[rev-vdW-DF2//r2SCAN+rVV10] OH-covered wurtzite CoO(0001) (5.7 bridging OH/nm²) as a model for the native oxide on Co, reaction Mo(cht)(CO)3 → C10H7MoO3* + H* (by C-H scission, and then H2O leaves to the gas, taking the surface's OH with it; Mo(cht)(CO)3 = tricarbonyl(cycloheptatriene)molybdenum), lateral cell area: 1.40 nm² (remark: r2SCAN+rVV10 missed its lab check on barriers; a lower path may exist; this method nearly closes the oxide's gap): transition-state energy referenced to the reactants at infinite separation = 0.33 eV
[HSE06-D3(BJ)//r2SCAN+rVV10] OH-terminated amorphous HfO₂ (6.7 OH nm⁻²), reaction [C8H17O3P]* + HfCl4 → Cl* + [C8H17O3P]HfCl3* at a full inhibitor layer of octylphosphonic acid (bound by OctPO3H2 + OH* → PC8H17O3* + H* + H2O; 5.0 per nm²), lateral cell area: 1.19 nm² (remark: not checked against measurements; one patch of a glass that a learned potential made; the reference layer relaxed to a lower form; the top may be a constrained point on the way into the layer): transition-state energy referenced to the reactants at infinite separation = 1.28 eV, activation barrier from the adsorbed state = 1.70 eV
[rev-vdW-DF2//r2SCAN+rVV10] OH-terminated amorphous SiO₂ (4.1 OH nm⁻²), reaction [C2H3O2]* + CoCp(CO)2 → [C2H3O2]Co(C5H5)(CO)* + CO (CoCp(CO)2 = dicarbonyl(cyclopentadienyl)cobalt) at a full inhibitor layer of acetic acid (bound by AcOH + OH* → C2H3O2* + H2O; 3.4 per nm²), lateral cell area: 1.45 nm² (remark: not checked against measurements; an unconfirmed saddle; one patch of a glass that a learned potential made; the slab has a lower form): transition-state energy referenced to the reactants at infinite separation = 1.38 eV, activation barrier from the adsorbed state = 1.94 eV
[rev-vdW-DF2//r2SCAN+rVV10] bare TiN(100) slab, reaction [C12H28NSi]* + Ru(EtCp)2 → EtCp* + [C12H28NSi]Ru(EtCp)* (Ru(EtCp)2 = bis(ethylcyclopentadienyl)ruthenium) at a full inhibitor layer of (dimethylamino)dimethyl(octyl)silane (bound by SiMe2(nOct)(NMe2) → SiC12H28N* + ½ H2; 1.1 per nm²), lateral cell area: 1.78 nm² (remark: not checked against measurements; from a constrained structure, not a true saddle): transition-state energy referenced to the reactants at infinite separation = 4.79 eV
[r2SCAN+rVV10] Ru(0001) with O adatoms occupying 25% of the hcp hollow sites in a (2×2) array, reaction Ru(EtCp)2 → C14H17Ru* + H* (by C-H scission, with the H going to the surface's O; Ru(EtCp)2 = bis(ethylcyclopentadienyl)ruthenium) at a full inhibitor layer of butanethiol (bound by BuSH → C4H9S* + ½ H2; 5.7 per nm²), lateral cell area: 1.76 nm² (remark: not checked against measurements; from a constrained structure, not a true saddle; the inhibitors move aside, over an unknown barrier): transition-state energy referenced to the reactants at infinite separation = 4.35 eV, activation barrier from the adsorbed state = 4.90 eV, shift of the transition-state energy by the inhibitor, inhibited less uninhibited surface, each at its best site = 5.16 eV
[optB88-vdW//r2SCAN+rVV10] bare W(110) surface, reaction HfCl4 → HfCl3* + Cl* at a full inhibitor layer of acetone (bound by acetone → C3H5O* + ½ H2; 4.7 per nm²), lateral cell area: 1.48 nm² (remark: not checked against measurements; the top may be a constrained point on the way into the layer): transition-state energy referenced to the reactants at infinite separation = -0.24 eV, shift of the transition-state energy by the inhibitor, inhibited less uninhibited surface, each at its best site = 2.20 eV
[optB88-vdW//r2SCAN+rVV10] bare Cu(111), reaction [C4H7O2]* + Ru(tmm)(CO)3 → [C4H7O2]Ru(tmm)(CO)2* + CO (Ru(tmm)(CO)3 = tricarbonyl(trimethylenemethane)ruthenium) at a full inhibitor layer of butanoic acid (bound by nPrCOOH → C4H7O2* + ½ H2; 6.1 per nm²), 1.48 nm² cell (remark: not checked against measurements; from a constrained structure, not a true saddle): transition-state energy referenced to the reactants at infinite separation = 3.73 eV, activation barrier from the adsorbed state = 4.26 eV
[ωB97M-V//r2SCAN+rVV10] non-crystalline Si₃N₄ with 4.3 surface NH₂ and 4.3 surface NH per square nanometer, reaction Si(NCO)4 → SiC4N4O4* (in which the surface's Si-N bond parts), lateral cell area: 1.16 nm² (remark: r2SCAN+rVV10 missed its lab check on barriers; its edge-sharing tetrahedra may be unusually reactive; one patch of a glass that a learned potential made; the reference surface relaxed to a lower form; the slab has a lower form; the surface rearranged as it relaxed): transition-state energy referenced to the reactants at infinite separation = -0.19 eV
[r2SCAN+rVV10] bare Mo(110) surface, reaction Mo(CO)6 → Mo(CO)5* + CO* at a full inhibitor layer of iodoethane (bound by EtI → C2H5* + I*; 2.6 per nm²), less one molecule per cell,, lateral cell area: 1.54 nm² (remark: not checked against measurements; from a constrained structure, not a true saddle; other bonds change too; the inhibitors move aside, over an unknown barrier; the top is only an upper limit; the top may be a constrained point on the way into the layer): transition-state energy referenced to the reactants at infinite separation = -1.18 eV, shift of the transition-state energy by the inhibitor, inhibited less uninhibited surface, each at its best site = 4.13 eV